Calculated properties

| formula | symmetry | theory | density [g/cm³] | mean distance to the nearest neighbour [Å] | lattice constant a [Å] | lattice constant c [Å] | mean distance from the Sr site to its 3 nearest neighbours [Å] |
|---|---|---|---|---|---|---|---|
| Sr2BO3Br | P321 | DFT (r2SCAN) | 3.313 | 1.949 | 5.126 | 6.916 | 2.339 |